Calculated properties

Q: What does r2SCAN+U give for CrLi₂O₇P₂ [P2₁]?
A: The saturation magnetisation μ_0M_s is 0.32 T.

Task: estimate the r²SCAN result for Fe3Ni20B6 [Fm-3m].
Answer: saturation magnetisation μ_0M_s 0.61 T and Fermi-level spin polarization -16 %

Task: estimate the r2SCAN+rVV10 result for Ba2Ni3 [P-3m1].
Answer: saturation magnetisation μ_0M_s 0.037 T and Fermi-level spin polarization -40 %

Task: estimate the r2SCAN+rVV10 result for Ba2MnGaTe5 [Cmc21].
Answer: saturation magnetisation μ_0M_s 0.15 T and Fermi-level spin polarization 93 %

Task: estimate the r2SCAN+rVV10 result for Cs₃Np₃Se₈Zr [R3̄m].
Answer: saturation magnetisation μ_0M_s 0.27 T

Experimentally, FeNi (Fm-3m) has a saturation magnetisation of 1.6 T (300 K, saturation flux density, quasi-static).
Q: What does r²SCAN give for FeNi [Pmmn]?
A: The saturation magnetisation μ_0M_s is 1.83 T and the Fermi-level spin polarization is -61 %.

Q: What does r²SCAN give for LaMn₂Pt₃ [P6/mmm]?
A: The saturation magnetisation μ_0M_s is 0.88 T and the Fermi-level spin polarization is -20 %.

Task: estimate the r²SCAN result for Co₅Ti₆ [Cmmm].
Answer: saturation magnetisation μ_0M_s 0.18 T and Fermi-level spin polarization 44 %

Task: estimate the r2SCAN+U result for CaNi₂O₉P₂ [Pnma].
Answer: saturation magnetisation μ_0M_s 0.15 T and Fermi-level spin polarization 100 %

Q: What does r²SCAN give for Mn₃Pd₁₂Te [P4/mmm]?
A: The saturation magnetisation μ_0M_s is 0.72 T and the Fermi-level spin polarization is -37 %.

Task: estimate the r²SCAN result for Ca₃Ce₂N₆Np [C2/m].
Answer: saturation magnetisation μ_0M_s 0.19 T

Q: What does r²SCAN give for CrMn₃Rh₁₂ [P4/mmm]?
A: The saturation magnetisation μ_0M_s is 0.12 T and the Fermi-level spin polarization is -5 %.